DFT results

crystal	symmetry	case	method	remark	result
TiSe2	P63/mmc	sheet, 1 layer	LDA+SOC	-	near-Fermi-level density of states (DOS, window half-width ≈ 0.2 eV) 0.334 states/eV per atom
ordered Ba0.5Sr0.5La4Mg	I4/mmm, tetragonal	-	r2SCAN+SOC	-	near-Fermi-level density of states (DOS, window half-width ≈ 0.4 eV) 1.318 states/eV per atom
Ca4AuAgN2	Amm2	(010) surface, 5.3 Å film	DFT (LDA)	doubtful: it includes the strain energy of another functional's geometry	surface energy 1.53 J/m^2
GaSi3C3N	Pm, monoclinic	-	rev-vdW-DF2	-	ΔHf -0.36 eV atom⁻¹